Task: estimate the HSE result for the arsenic-beryllium pair (As_Si–Be_Si) in 4H-carborundum (P6_3mc) (4H polytype, charge 0, spin 1/2, on the hexagonal site of Si and the quasi-cubic site of Si, about C1 symmetry, nucleus: As with 4 C at 1.89 to 1.94 Å, part of the defect, 4.51 Å from the atom with the most spin).
Answer: ⁷⁵As nuclear quadrupole coupling constant -44.1 MHz, nuclear quadrupole coupling asymmetry η 0.45, Voronoi atomic spin population ρ 0.002 electrons, p-orbital spin population in the atom's PAW sphere 0.001 electrons and d-orbital spin population in the atom's PAW sphere 0.001 electrons

Task: estimate the harmonic transition-state theory on rev-vdW-DF2 result for the elementary step N2H4* → 2NH2* on the Ir(100) surface (remark: this method missed its lab check on barriers).
Answer: log10 of the forward rate constant in s⁻¹ at 200 °C 11.2, log10 of the forward rate constant in s⁻¹ at 300 °C 11.6, log10 of the forward rate constant in s⁻¹ at 400 °C 11.8, log10 of the site-normalized backward rate constant in s⁻¹ at unit coverages, 300 °C -7.1 and log10 of the reaction probability per gas-surface collision at 300 °C 0.0

Q: What does r²SCAN give for an extra He atom in amorphous WN (mean over cells, most stable site half filled in equilibrium with ideal He gas) (remark: not checked against measurements; a learned potential made the glass)?
A: The decimal logarithm of the gas-phase pressure in bar at 25 °C is 19.4, the decimal logarithm of the gas-phase pressure in bar at 100 °C is 16.7 and the decimal logarithm of the gas-phase pressure in bar at 400 °C is 11.9.

Task: estimate the rev-vdW-DF2 result for NH2 on Cl-precovered Ru(0001) (6.9 Cl/nm²) (1.02 nm² cell).
Answer: smallest bond length between N of the adsorbate and Ru of the surface 2.06 angstrom and length of the N–H bond in the adsorbed state 1.03 angstrom

Task: estimate the LAK on r²SCAN geometries result for an O atom (bonded to 3 Ga at 1.82 to 2.04 Å) in amorphous InGaO_x (In/Ga = 1/2) (defect-free, quenched sample 3) (remark: such values missed their lab check; a learned potential made the glass).
Answer: C_Q (e²qQ/h) of ¹⁷O 5.00 MHz

Q: What does HSE06 (relaxed in HSE06) give for Cl_O in amorphous Ga-Zn oxide (Ga:Zn = 2:1) (at an O site originally bonded to Ga at 1.94 Å, Zn at 1.97 Å, Zn at 1.98 Å, Ga at 2.13 Å) (remark: a learned potential made the glass; not checked against measurements; one site in one model)?
A: The Fermi level, counted upwards from the conduction band minimum, at which the ion takes two electrons and parts into a neutral O vacancy and a distant ion (charge +1) is -0.11 eV.

Task: estimate the RPBE result for an ordered alloy with Ta on 1 of 8 Ti sites in TiN (Fm-3m) (neutral Ti7TaN8 cell of symmetry Fm-3m, in tension along [100], other stresses relaxed) (remark: not checked against measurements; earlier instabilities weren't tested; the pure host has one before its peak; too small to tell from the k-mesh's error).
Answer: relative change in ideal tensile strength (ITS) compared with the undoped material -0.6 %

Task: estimate the TASK result for an O vacancy near the interface of HfO2 on Ge(001) (0.2 Å into the amorphous HfO2 from interface 2, the lower (001) face of Ge against HfO2, at a site bonded to 2 Ge + 1 Hf) (remark: one site in one model; includes a wider rearrangement of the stack; the same calculation in HSE06 missed its lab check).
Answer: effective electron correlation energy, U_eff, of the defect in charge state -1 -1.02 eV

Task: estimate the transition-state theory on ωB97M-V//r²SCAN+rVV10 result for the ligand transfer F* + BCl3 → Cl* + BFCl2, which hands Cl to a top Al atom (originally bonded to 2 O and 2 F; already with 1 Cl in place of as many F) on surface-fluorinated α-Al2O3(0001), 10.2 F nm⁻² (1.37 nm² cell) (remark: r2SCAN+rVV10 missed its lab check on barriers; a lower path may exist; the saddle may be that of another motion; the starting surface has a lower form).
Answer: log10(rate/s⁻¹) per free site, from the gas at 1 Torr and 150 °C -23.6, log10(rate/s⁻¹) per free site, from the gas at 1 Torr and 250 °C -19.0, log10(rate/s⁻¹) per free site, from the gas at 1 Torr and 350 °C -15.8, log10 of the kinetic constant in s⁻¹ for the adsorbed molecule passing over the barrier at 150 °C -17.0, log10 of the kinetic constant in s⁻¹ for the adsorbed molecule passing over the barrier at 250 °C -11.4 and log10 of the kinetic constant in s⁻¹ for the adsorbed molecule passing over the barrier at 350 °C -7.6

Q: What does DD-r²SCAN give for an oxygen divacancy (V_O–V_O) in α-quartz silicon dioxide (net spin 1 μB at charge +1 and 0 μB at charge 0, in a metastable form at charge 0) (remark: one charge is never the lowest (negative U); such values missed their lab check)?
A: The reorganisation energy λ for q = +1, starting at the q = 0 equilibrium geometry is 1.35 eV, the Huang–Rhys S of the final charge state +1 after a vertical transition at the geometry of charge state 0 is 29, the effective harmonic phonon energy of the q = +1 potential energy curve in the +1/0 configuration coordinate diagram is 38 meV, the reorganisation energy λ for q = 0, starting at the q = +1 equilibrium geometry is 1.37 eV, the Huang–Rhys S of the final charge state 0 after a vertical transition at the geometry of charge state +1 is 27 and the effective harmonic phonon energy of the q = 0 potential energy curve in the +1/0 configuration coordinate diagram is 43 meV.

Q: What does r²SCAN give for BAs (F-43m) (in tension along [221], other stresses relaxed) (remark: this method missed its lab check)?
A: The ideal tensile strength (first maximum of the true stress) is 29.0 GPa and the σ_ideal/E is 0.088.

Q: What does r²SCAN-D4//ωB97X-D3(BJ) give for the gas-phase dissociative electron attachment e⁻ + As(NEt2)2(OH) → As(NEt2)(OH)⁻ + NEt2 (remark: not checked against measurements)?
A: The thermochemical threshold E_th(0 K) is 1.45 eV.